{"compound": "Nb4W3", "space_group": "Cm", "system": "(010) surface, 8.0 Å film", "method": "r2SCAN+SOC", "average DOS within approximately ±0.2 eV of the Fermi level [states/eV per atom]": 0.920}
{"compound": "TiMo8", "space_group": "C2/m, #12", "system": "(100) face, 18.0 Å film", "method": "HSE06", "remark": "doubtful: it includes the strain energy of another functional's geometry", "surface energy [J m⁻²]": 3.41}
{"compound": "Rb2KOCl", "space_group": "Cmcm, #63", "method": "HSE06", "unit cell dimension a [Å]": 4.173, "length of lattice vector b [Å]": 14.36, "lattice parameter c [Å]": 9.879, "density [g/cm^3]": 2.934, "average nearest-neighbour interatomic distance [Å]": 2.807, "min. internuclear distance [Å]": 2.652}
{"compound": "Pd4BiAs3", "space_group": "Imm2, #44", "method": "HSE06", "remark": "doubtful: it includes the strain energy of another functional's geometry", "formation energy from the elements [eV atom⁻¹]": -0.43}
{"compound": "NbRu3Ge2", "space_group": "P4/mmm", "method": "HLE17", "average DOS within approximately ±0.4 eV of the Fermi level [states/eV per atom]": 0.630}
{"compound": "As4SO3", "space_group": "P1, #1", "method": "rVV10", "formation energy from the elements [eV atom⁻¹]": -0.58}
{"compound": "In2MnHfTiS6", "space_group": "C2, #5", "method": "AM05", "remark": "doubtful: it includes the strain energy of another functional's geometry", "formation energy from the elements [eV atom⁻¹]": -0.88}
{"compound": "Co5Si3", "space_group": "P6_3/mcm, #193", "system": "Cu_{Co} (8-fold site), 1 in 20", "method": "r2SCAN+rVV10", "remark": "doubtful: it includes the strain energy of another functional's geometry", "substitution energy [eV]": 0.65}
{"compound": "Ba4Ca5", "space_group": "I4/mmm", "system": "Y substituting for Ba, 1 in 12", "method": "r2SCAN", "substitution energy [eV]": 0.72}
{"compound": "CaThI6", "space_group": "C2/m, #12", "system": "sheet, 1 layer", "method": "MACE-MPA-0+D3(BJ) (machine-learned potential)", "cleaving energy [J m⁻²]": 0.21}
{"compound": "Pb2CdS3", "space_group": "P-3m1", "system": "neutral Pb vacancy, 24-atom cell", "method": "MVS", "calculated largest Eg near the Fermi energy [eV]": 1.231}
{"compound": "ScSCl", "space_group": "Pmmn, #59", "system": "sheet, 3 layers", "method": "HSE06+D3", "remark": "doubtful", "CBM effective mass [m0]": 1.16}
{"compound": "Ca2Pd6Ga", "space_group": "C2/m, #12", "system": "(001) face, 11.7 Å film", "method": "LDA", "remark": "doubtful: it includes the strain energy of another functional's geometry", "surface energy [J m⁻²]": 1.29}
{"compound": "Ti5Te4", "space_group": "I4/m, #87", "system": "Mn_{Ti} (12-fold site), 20% Mn", "method": "PBEsol+SOC", "average DOS within approximately ±0.4 eV of the Fermi level [states/eV per atom]": 0.759, "total spin magnetic moment of the cell [Bohr magnetons]": 1.608, "maximum site-projected spin moment [Bohr magnetons]": 2.045, "max. abs. orbital moment on a single atom [Bohr magnetons]": 0.019}
{"compound": "FrCrSe2", "space_group": "R-3m", "method": "PBEsol", "magnetization M [μB per atom]": 0.75}
{"compound": "AlSiCN", "space_group": "P3m1", "system": "(11-20) surface, 6.2 Å film", "method": "MVS", "CBM depth below vacuum [eV]": 2.69}
{"compound": "K2LiInAs2", "space_group": "Cmce", "system": "(010) surface, 7.8 Å film", "method": "HSE06", "calculated direct gap Eg,dir [eV]": 1.009}
{"compound": "MgScSe2", "space_group": "P-3m1, #164", "system": "Cl_{Se} (next to 3 Mg and 3 Sc), 1 in 18", "method": "rMS-RPBEl", "average DOS within approximately ±0.4 eV of the Fermi level [states/eV per atom]": 0.385}
{"compound": "MgCd3STe3", "space_group": "P3m1, #156", "system": "(11-20) face, 8.9 Å film", "method": "mBEEF", "remark": "doubtful: it includes the strain energy of another functional's geometry", "surface energy [J m⁻²]": 0.17}
{"compound": "CaIrGaAl", "space_group": "R3m", "method": "r2SCAN", "unit cell dimension a [Å]": 4.282, "lattice parameter c [Å]": 15.77}
{"compound": "CaRhPtGa2", "space_group": "P4/nmm", "system": "(100) surface, 6.4 Å film", "method": "v2-sregTM", "remark": "doubtful", "average DOS within approximately ±0.2 eV of the Fermi level [states/eV per atom]": 0.374}
{"compound": "Y4RuPt3", "space_group": "P4/mmm, #123", "system": "(110) face, 7.3 Å film", "method": "optPBE-vdW", "calculated VBM–CBM gap [eV]": 0.00}
{"compound": "Ca2PtGe2", "space_group": "C2/m, #12", "system": "Vac_{Ca}^0 (11-fold site), 30-atom cell", "method": "r2SCAN", "average DOS within approximately ±0.4 eV of the Fermi level [states/eV per atom]": 0.441}
{"compound": "ZrTi3Nb3", "space_group": "P2_1/m, #11", "method": "r2SCAN", "formation energy from the elements [eV atom⁻¹]": 0.07}